Crystal	Space group	System	Method	Volume [Å³/atom]
tetragonal FeCo5Al4	P4/mmm	pressurized to 15 GPa	r2SCAN	11